We ran r2SCAN+rVV10 on the Mo(110)/w-Al₀.₆₇Sc₀.₃₃N(0001)/Mo(110) capacitor in short circuit (8 cation planes thick, ordered alloy with zigzag chains of the rarer cation, bcc Mo strained to fit the film, abrupt single-domain model, with Al in place of the metal of the electrode's first plane at its top interface, polarized away from the top interface, at the interface that the polarization points away from) (remark: not checked against measurements; an electrode reconstructed) and found that its contact density N/A for Al(film)–Al(electrode) pairs is 2.4 per nm², its shortest Al(film)–Al(electrode) distance is 2.87 Å and its avg. film-to-electrode Al–Al contact length is 2.88 Å.